First-principles data

At the hybrid DFT (HSE06) level, Ni at the Ru position (NiRu) in WC-type ruthenium monoboride (1 out of 18) shows a density of states within about 0.4 eV of the Fermi energy of 0.227 states/eV per atom.
According to BEEF-vdW, Sr2AgPdNi2Au6 [C2] (remark: doubtful) has a density of states within about 0.4 eV of the Fermi energy of 0.448 states/eV per atom.
According to DFT (r2SCAN), B2 CoFe [Pm-3m] has a density of states within about 0.4 eV of the Fermi energy of 0.411 states/eV per atom, a spin polarisation in the vicinity of the Fermi level of -35.81 % and a largest atomic spin magnetic moment of 3.092 μ_B. As measured, it has an ordered moment of 2.9 μB (for Fe).
At the DFT (LDA) level, Y2InGaAl4 [P4/mmm] shows a density of states within about 0.4 eV of the Fermi energy of 0.353 states/eV per atom.